Calculated properties

[r²SCAN+rVV10] BaAgP(0001)/GaAs(111)B interface: work of separation = 1.41 J/m², shortest distance across = 2.28 Å, interface dipole = -3.06 eV
[r²SCAN+rVV10] Ti3AlC(100)/WTe2(001) interface: work of separation = 1.04 J/m², shortest distance across = 2.83 Å, contact potential = -1.10 eV
[r²SCAN+rVV10] F-43m GaP(110) on Cc Cu2SiSe3(010): work of separation = 1.64 J/m², shortest distance across = 2.20 Å, interface dipole = -0.302 eV
[r²SCAN+rVV10] Pm-3m VIr3(110) on P63/mmc AuSn(0001): work of separation = 3.44 J/m², shortest distance across = 2.60 Å, contact potential = 0.377 eV
[r²SCAN+rVV10] P21 Te2O5(001) on I4/mmm KAgO(110): work of separation = 0.430 J/m², shortest distance across = 2.48 Å
[r²SCAN+rVV10] orthorhombic perovskite BaTiO3(100)/CaZn2P2(0001) interface: work of separation = 0.855 J/m², shortest distance across = 2.00 Å, interface dipole = -0.445 eV
[r²SCAN+rVV10] Xe(110)/InP(110) interface: work of separation = 0.232 J/m², shortest distance across = 3.48 Å, interface dipole = -0.682 eV
[r²SCAN+rVV10] C2/m TaAs2(100) on F-43m InAs(110) (remark: this method failed a lab check: work of separation): work of separation = 1.11 J/m²
[r²SCAN+rVV10] Li3TaO4(001)/BaZrO3(100) interface: work of separation = 2.25 J/m², shortest distance across = 2.04 Å, interface dipole = 0.766 eV
[r²SCAN+rVV10] Ge4As2Te7(0001)/SbI3(0001) interface: work of separation = 0.253 J/m², shortest distance across = 3.97 Å, interface dipole = 0.286 eV
[r²SCAN+rVV10] Pt2Si3(0001)/YSi(111) interface: work of separation = 2.59 J/m², shortest distance across = 2.32 Å, contact potential = 0.953 eV
[r²SCAN+rVV10] Ta2Se(001)/Ru(0001) interface: work of separation = 1.58 J/m², shortest distance across = 2.44 Å, contact potential = -1.39 eV
[r²SCAN+rVV10] Fm-3m Pt(100) on P6/mmm NbAu2(11-20), fit 4: work of separation = 4.90 J/m², shortest distance across = 2.66 Å, contact potential = 0.714 eV
[r²SCAN+rVV10] Pm-3m Pd3Sn(111) on P63/mmc Ru(0001): work of separation = 4.00 J/m², shortest distance across = 2.78 Å, contact potential = -0.241 eV
[r²SCAN+rVV10] I41md NbP(101) on Fm-3m Au(111), fit 3: work of separation = 2.58 J/m², shortest distance across = 2.40 Å, contact potential = -0.742 eV
[r²SCAN+rVV10] Al(100)/SrPd2(111) interface, lattice match 4: work of separation = 2.29 J/m², shortest distance across = 2.47 Å, contact potential = 1.53 eV
[r²SCAN+rVV10] Hf2S(0001)/YB12(111) interface: work of separation = 6.20 J/m², shortest distance across = 2.19 Å, contact potential = -1.25 eV
[r²SCAN+rVV10] OsP2(101)/Sr3Sn2O7(100) interface: work of separation = 0.898 J/m², shortest distance across = 1.78 Å, interface dipole = 3.90 eV
[r²SCAN+rVV10] InGaSb2(100) [zincblende (110)]/MgO(100) interface, lattice match 2: work of separation = 0.273 J/m², shortest distance across = 3.28 Å, interface dipole = 0.457 eV
[r²SCAN+rVV10] Li2CeN2(0001)/Cu2O(111) interface: work of separation = 1.33 J/m², shortest distance across = 1.90 Å, interface dipole = -2.51 eV
[r²SCAN+rVV10] SiC(110) [F-43m]/BaS(100) interface: work of separation = 1.30 J/m², shortest distance across = 2.43 Å, interface dipole = 2.79 eV
[r²SCAN+rVV10] Pt(110)/Gd2O3(110) interface (remark: this method failed a lab check: work of separation): work of separation = 2.07 J/m²
[r²SCAN+rVV10] F-43m InAs(110) on P-43n Ag3PO4(110): work of separation = 0.998 J/m², shortest distance across = 2.16 Å, interface dipole = -0.454 eV
[r²SCAN+rVV10] Fm-3m Ar(110) on Pm-3m BaSnO3(110), fit 2: work of separation = 0.132 J/m², shortest distance across = 3.40 Å, interface dipole = -0.199 eV
[r²SCAN+rVV10] NaErS2(10-14)/SnO2(100) interface: work of separation = 0.641 J/m², shortest distance across = 2.32 Å, interface dipole = -1.00 eV
[r²SCAN+rVV10] ZnRh2O4(111)/MoSe2(0001) interface: work of separation = 1.13 J/m², shortest distance across = 2.40 Å, interface dipole = -0.723 eV
[r²SCAN+rVV10] TbZn(100)/HfN(100) interface: work of separation = 2.19 J/m², shortest distance across = 2.13 Å, contact potential = 1.98 eV
[r²SCAN+rVV10] ZnO(10-10)/MgGeAs2(100) interface: work of separation = 1.32 J/m², shortest distance across = 1.95 Å, interface dipole = -0.618 eV
[r²SCAN+rVV10] ZnSnP2(100)/Cs2S3(010) interface: work of separation = 0.200 J/m², shortest distance across = 3.51 Å, interface dipole = 1.47 eV
[r²SCAN+rVV10] R-3m LiPb(11-20) on P-3m1 CaI2(0001) (remark: this method failed a lab check: work of separation): work of separation = 0.197 J/m²
[r²SCAN+rVV10] KMgF3(110)/BaMg2As2(0001) interface: work of separation = 0.705 J/m², shortest distance across = 1.94 Å, interface dipole = -0.556 eV
[r²SCAN+rVV10] CaWO4(001)/Ge2Sb2Te5(0001) interface: work of separation = 0.283 J/m², shortest distance across = 3.22 Å, interface dipole = 0.175 eV